{"compound": "Nd2S3", "space_group": "Pnma", "method": "r²SCAN", "remark": "4f levels left out", "gap slope with pressure [meV/GPa]": -31.1, "calculated gap slope with log volume [eV]": 2.48, "calculated least direct gap slope with log volume [eV]": 2.48, "hydrostatic bulk modulus [GPa]": 79.6}